First-principles data

DFT-PBE predicts that Li2ZnAl (Fm-3m) has a density ρ of 2.914 g/cm^3, a mean NN distance of 2.699 Å, a cell parameter a of 6.233 Å and an average distance from the Zn site to its 8 nearest neighbors of 2.699 Å.
DFT-PBEsol predicts that the strontium tin titanium oxide Sr₃SnTiO₇ (I4mm) has a density ρ of 5.546 g/cm^3, a mean NN distance of 2.119 Å, a cell parameter a of 3.987 Å, a cell parameter along the c axis of 20.40 Å and an average distance from the Sn site to its 6 nearest neighbors of 2.020 Å.
DFT-PBE predicts that LaTaP₂F₂ (R3̄m) has a density ρ of 6.030 g/cm^3, a mean NN distance of 2.436 Å, a cell parameter a of 4.006 Å, a cell parameter along the c axis of 24.95 Å and an average distance from the F site to its 6 nearest neighbors of 2.314 Å.
DFT-PBEsol predicts that Cd2SeS (P63mc) has a density ρ of 5.265 g/cm^3, a mean NN distance of 2.554 Å, a cell parameter a of 4.215 Å, a cell parameter along the c axis of 13.77 Å and an average distance from the Cd site to its 4 nearest neighbors of 2.582 Å.